Computed values

| Formula | Functional | Remark | Result |
|---|---|---|---|
| amorphous Zr77Hf14Ta9 oxide | r2SCAN+rVV10 | a learned potential made the glass | density ρ 6.374 g/cm³; elastic modulus 142 GPa; average coordination number of the cations 6.50; mean bond length 2.120 Å; E_form -3.61 eV/atom |
| a-Ge–Si–Te (27 at.% Ge, 13 at.% Si and 60 at.% Te) | a learned potential | - | density ρ 4.878 g/cm³; number density 29.43 atoms/nm³; mean coordination number 2.838 |
| a-B0.41Mg0.24Si0.21P0.14Ox | DFT-r2SCAN | a learned potential made the glass | εs 5.10 |
| a-Si-Mg-O-N (cation ratio Si:Mg = 95:5, N/(N+O) = 0.45) | DFT-r2SCAN | a learned potential made the glass | εs 6.28 |
| amorphous Sn57Zn24In11Hf8 oxide | r2SCAN with HSE06's shift | a learned potential made the glass | refractive index at a wavelength of 633 nm 2.061 |
| amorphous Hf44Si35Al21 oxide | DFT-r2SCAN | a learned potential made the glass | εs 10.4 |
| amorphous Zn40In36Sn24 oxide | r2SCAN+rVV10 | a learned potential made the glass | density ρ 6.422 g/cm³; elastic modulus 109 GPa; average coordination number of the cations 5.21; mean bond length 2.083 Å; E_form -1.70 eV/atom |
| a-SiGeZrTiOx (Si:Ge:Zr:Ti = 62:17:12:9) | DFT-r2SCAN | a learned potential made the glass | εs 5.35 |
| amorphous Y83Sc17 oxide | DFT-r2SCAN | a learned potential made the glass | εs 18.5 |
| Co–Fe–Ta–Nb metallic glass (50 at.% Co, 21 at.% Fe, 17 at.% Ta and 12 at.% Nb) | DFT-r2SCAN | a learned potential made the glass | density ρ 10.54 g/cm³; mean coordination number 12.6; mean bond length 2.664 Å; E_form 0.0662 eV/atom |
| a-In0.5Zn0.23Ga0.2Ge0.07Ox | r2SCAN+rVV10 | a learned potential made the glass | density ρ 6.049 g/cm³; elastic modulus 100 GPa; average coordination number of the cations 4.96; mean bond length 2.050 Å; E_form -1.77 eV/atom |
| amorphous In41Ga32Zn27 oxide | r2SCAN with HSE06's shift | a learned potential made the glass | refractive index at a wavelength of 633 nm 2.031 |